Mo3TaGe4Si4 (Pm), silicon-site aluminum (AlSi) (next to 3 Ge, 3 Mo, 2 Si and 2 Ta), 1 of 8 replaced by DFT (PBEsol) => substitution energy 0.80 eV
Zn2CdMgSe4 (Cm), selenium-site arsenic (AsSe) (next to 1 Cd, 1 Mg and 2 Zn), 1 of 16 replaced by DFT (PBEsol) (remark: doubtful: it relaxed to a cell whose proportions differ from the given one's by over 8%) => substitution energy 2.28 eV
Al2CuCoRh2Ti2 (P-4m2), aluminum-site gallium (GaAl), 1 of 8 replaced by SevenNet-0 (machine-learned potential) => substitution energy 0.41 eV
RhTeBr, bromine-site oxygen (OBr) in a sheet, 1 of 12 replaced by r2SCAN meta-GGA => substitution energy 1.13 eV
orthorhombic perovskite GaYO3, gallium-site tin (SnGa), 1 of 8 replaced by r2SCAN meta-GGA => substitution energy 3.65 eV
SnInMg6 (P4/mmm), indium-site thallium (TlIn), 1 of 8 replaced by HSE06 hybrid DFT => substitution energy 0.18 eV
1T-titanium(IV) selenide, titanium-site silicon (SiTi), 1 of 9 replaced by rVV10 => substitution energy 2.96 eV
scheelite SrWO4 (I41/a), Mn substituting for W, 1 in 8 by HSE06 hybrid DFT => substitution energy 5.97 eV
Al9CaSr2 (R-3m), strontium-site yttrium (YSr), 1 of 8 replaced by TM (remark: doubtful: it includes the strain energy of another functional's geometry) => substitution energy -0.68 eV
CdCu2SiS3Se (Cm), sulfur-site chlorine (ClS) (site 1 of 2), 1 of 12 replaced by r2SCAN meta-GGA (remark: doubtful) => substitution energy 1.62 eV
YCoGe (P4/nmm), Zr substituting for Y, 1 in 8 by MACE-MPA-0 (machine-learned potential) => substitution energy 0.18 eV
TaYGe (I4/mmm), tantalum-site niobium (NbTa), 1 of 10 replaced by MACE-MPA-0 (machine-learned potential) => substitution energy -0.25 eV
TiSi2 (P3212), Ge substituting for Ti, 1 in 9 by r2SCAN meta-GGA => substitution energy 4.38 eV
CuAg2SiS4 (I-4), silicon-site antimony (SbSi), 1 of 4 replaced by r2SCAN+SOC (remark: doubtful: it includes the strain energy of another functional's geometry) => substitution energy 1.67 eV
LaAuS2 (Pnnm), Te substituting for S, 1 in 16 by PET-MAD-S 1.6 (machine-learned potential) => substitution energy 1.13 eV
Al5InAs5Sb (Pm), arsenic-site selenium (SeAs) (site 2 of 5), 1 of 20 replaced by DFT (PBEsol) => substitution energy 0.26 eV
Ti3AlC (Pm-3m), V substituting for Ti, 1 in 24 by PET-OMat-S (machine-learned potential) => substitution energy 0.62 eV
Ag2ScSr (P4/mmm), silver-site indium (InAg), 1 of 16 replaced by r2SCAN+SOC (remark: doubtful: it includes the strain energy of another functional's geometry) => substitution energy -0.69 eV
Sn2Si3C2Ge3 (C2), tin-site indium (InSn), 1 of 6 replaced by DFT-LDA (remark: doubtful: it includes the strain energy of another functional's geometry) => substitution energy 0.33 eV
Zn3CdSe2Te2 (Amm2), tellurium-site arsenic (AsTe) (next to 2 Cd and 2 Zn), 1 of 8 replaced by r2SCAN meta-GGA => substitution energy 1.25 eV
Pb3La5C (P63/mcm), carbon-site nitrogen (NC), 1 of 4 replaced by r2SCAN meta-GGA => substitution energy -2.59 eV
MgSiO3 (Imm2), S substituting for O (site 1 of 4), 1 in 18 by SevenNet-l3i5 (machine-learned potential) => substitution energy 4.77 eV
Tl2RbCsI4 (P2/m), thallium-site lead (PbTl) (site 1 of 2), 1 of 8 replaced by optB86b-vdW (remark: doubtful: it includes the strain energy of another functional's geometry) => substitution energy 1.57 eV
SnCu7 (Fm-3m), tin-site antimony (SbSn), 1 of 4 replaced by DFT-LDA (remark: doubtful: it includes the strain energy of another functional's geometry) => substitution energy 0.18 eV
ZrNi2Si2 (I4/mmm), Co substituting for Si, 1 in 10 by DFT (PBEsol) => substitution energy 2.19 eV
Y2PtN2 (I4/mmm), O substituting for N, 1 in 10 by r2SCAN meta-GGA => substitution energy -2.88 eV
SnNb6S8 (P-3), sulfur-site iodine (IS) (6-fold site), 1 of 16 replaced by DFT (PBEsol) => substitution energy 3.52 eV
skutterudite Ru4LaAs12, ruthenium-site platinum (PtRu), 1 of 8 replaced by r2SCAN+SOC (remark: doubtful: it includes the strain energy of another functional's geometry) => substitution energy -1.02 eV
orthorhombic CoSe2 (Pnnm), Mg substituting for Co, 1 in 8 by optPBE-vdW (remark: doubtful: it includes the strain energy of another functional's geometry) => substitution energy -0.84 eV
ZnAgRbSe2 (C2/m), silver-site nickel (NiAg), 1 of 6 replaced by r2SCAN+rVV10 => substitution energy 0.83 eV
RuMoTaTi (F-43m), tantalum-site scandium (ScTa), 1 of 8 replaced by HSE06 hybrid DFT => substitution energy 1.36 eV
YNiIn2 (Cmcm), Mn substituting for Ni, 1 in 8 by DFT (PBEsol) => substitution energy 1.43 eV